{"formula": "CuAl2", "sg": "I4/mcm", "case": "Cl-O pair (Cl off-centre on a vacant Al site and interstitial O), θ phase structure, 96-site supercell, 5.88 Å apart, sharing no host neighbours, Cl beside 3 Al, O beside 4 Al", "xc": "r2SCAN", "closest O-Al contact [angstrom]": 1.90}